DFT results

[DD-r2SCANH with spin-orbit coupling] Pb3BiV3O12 (Cc), r2SCAN-optimized structure: calculated bandgap = 4.12 eV